{"compound": "CsRbW4O12", "space_group": "F-43m", "method": "PBE", "remark": "doubtful: it includes the strain energy of another functional's geometry", "formation energy [eV per atom]": -2.23}
{"compound": "FeGeHf", "space_group": "P-62m", "method": "PBE", "remark": "doubtful: it includes the strain energy of another functional's geometry", "formation energy [eV per atom]": -0.52}
{"compound": "GeN4Si2", "space_group": "I-42d", "method": "PBE", "formation energy [eV per atom]": -0.76}
{"compound": "ordered Hg0.5Zn0.5SO4", "space_group": "Pm", "method": "PW91", "formation energy [eV per atom]": -1.32}
{"compound": "HgSeSnTe", "space_group": "R3m", "method": "PET-MAD-S 1.6 (machine-learned potential)", "remark": "doubtful: it includes the strain energy of another functional's geometry", "formation energy [eV per atom]": -0.16}
{"compound": "FeCo4", "space_group": "C2/m", "method": "PET-OMat-S (machine-learned potential)", "formation energy [eV per atom]": 0.02}
{"compound": "CdH2SnSr", "space_group": "P3m1", "method": "PBEsol", "formation energy [eV per atom]": -0.34}
{"compound": "CoPtSi2", "space_group": "Pmn21", "method": "PBE", "remark": "doubtful: it includes the strain energy of another functional's geometry", "formation energy [eV per atom]": -0.60}
{"compound": "ordered W0.5Mo0.5", "space_group": "P2/m", "method": "PBEsol", "formation energy [eV per atom]": 0.00}
{"compound": "Ta2MoCo9", "space_group": "R3m", "method": "PBEsol", "formation energy [eV per atom]": -0.22}
{"compound": "wurtzite AlN", "space_group": "P6_3mc", "method": "BLYP", "remark": "doubtful: it includes the strain energy of another functional's geometry", "formation energy [eV per atom]": -1.73, "experiment": "formation enthalpy -318.2 kJ/mol (hexagonal)"}
{"compound": "ordered Sc0.5Al0.5N", "space_group": "C2/m", "method": "PBEsol", "formation energy [eV per atom]": -1.58}
{"compound": "Cr2MgO4", "space_group": "Fd-3m", "method": "r2SCAN", "remark": "not the ground state; doubtful: it includes the strain energy of another functional's geometry", "formation energy [eV per atom]": -2.64, "experiment": "formation enthalpy -1771.1 kJ/mol (spinel, 298 K)"}
{"compound": "Sn3ZnO4", "space_group": "Pmm2", "method": "SevenNet-0 (machine-learned potential)", "remark": "doubtful: it includes the strain energy of another functional's geometry", "formation energy [eV per atom]": -1.26}
{"compound": "Heusler LiPd2Ge", "space_group": "Fm-3m", "method": "PBEsol", "formation energy [eV per atom]": -0.62}
{"compound": "tetradymite-type Bi2Se2Te", "method": "PET-OMat-S+D3(BJ) (machine-learned potential)", "formation energy [eV per atom]": -0.31, "experiment": "formation enthalpy -128 kJ/mol, or -0.265 eV/atom"}
{"compound": "2H-NbS2", "space_group": "P63/mmc", "system": "sheet, 1 layer", "method": "MACE-MPA-0 (machine-learned potential)", "remark": "doubtful: it includes the strain energy of another functional's geometry", "formation energy [eV per atom]": -1.02}
{"compound": "GeN4SiSn", "space_group": "P2_1/m", "method": "PBEsol", "remark": "doubtful", "formation energy [eV per atom]": -0.32}
{"compound": "CoFe2Ni2", "space_group": "Cm", "method": "rev-vdW-DF2", "remark": "doubtful: it includes the strain energy of another functional's geometry", "formation energy [eV per atom]": 0.01}
{"compound": "Au2Pd", "space_group": "Cmcm", "method": "LDA", "remark": "doubtful: it includes the strain energy of another functional's geometry", "formation energy [eV per atom]": -0.02}
{"compound": "La2S3Sc", "space_group": "Immm", "method": "PBEsol", "formation energy [eV per atom]": -2.09}
{"compound": "PtSeSn", "space_group": "P2_13", "method": "PBE", "formation energy [eV per atom]": -0.56}
{"compound": "C5Ge5Si2", "space_group": "Pm", "method": "PET-OMat-S (machine-learned potential)", "formation energy [eV per atom]": 0.46}
{"compound": "ordered Sc0.6Ga0.4N", "space_group": "C2/m", "method": "PW91", "remark": "doubtful: it includes the strain energy of another functional's geometry", "formation energy [eV per atom]": -1.36}